We ran DFT (r2SCAN) on Na$_{3}$In$_{2}$GaO$_{6}$ (C2/m) and found that its mean distance from the Na site to its 2 nearest neighbours is 2.461 Å.